First-principles data

optB88-vdW predicts that the Sc-Fe-Rh compound Sc₃FeRh₂ in P4/mmm has a density of states within about 0.2 eV of the Fermi energy of 0.727 states/eV per atom and a highest spin magnetic moment among all atomic sites of 0.000 Bohr magnetons.
PBEsol gives the Zr-Pd compound ZrPd₃ in I4/mmm (on the lattice of TaPd3) a density of states within about 0.2 eV of the Fermi energy of 0.388 states/eV per atom, an avg. Fermi velocity v_F of 4.711 10⁵ m/s, a Drude plasma energy ħω_p averaged over directions of 4.402 eV, an ab-plane unscreened plasma frequency of 4.353 eV, a ħω_p,c of 4.499 eV and a mean ρ_0 × λ over crystal directions of 15.20 10⁻¹⁶ Ω m².
HSE06 predicts that full-Heusler MnFe₂Si (+1.5% uniaxial strain along [001], other dimensions held) has a density of states within about 0.2 eV of the Fermi energy of 0.594 states/eV per atom, a spin polarization near E_F of -55.89 % and a highest spin magnetic moment among all atomic sites of 3.567 Bohr magnetons.
optB86b-vdW predicts that the Sr-Cu-Ga compound Sr₂Cu₂Ga in Immm has a density of states within about 0.2 eV of the Fermi energy of 0.610 states/eV per atom.